First-principles data

formula & symmetry & case & functional & remark & result \\
\hline
YbPt3B2 & P6/mmm & - & r2SCAN meta-GGA & doubtful: two programs disagree under PBEsol & N(E) within ~0.2 eV of E$_F$ 0.257 states/eV per atom \\
TiPdGe & P-62m & +0.8% uniaxial strain along [0001] & r2SCAN meta-GGA & - & N(E) within ~0.2 eV of E$_F$ 0.505 states/eV per atom; energy difference ΔE with respect to the unstrained lattice 0.487 meV atom⁻¹; uniaxial stress σ (positive in tension) 0.900 GPa \\